DFT results

DFT-PBEsol run on Zr3TiWSi3 [P-6c2], neutral Zr interstitial, 32-atom cell finished: mean density of states in a window of roughly ±0.4 eV centred on E_F = 0.574 states/eV per atom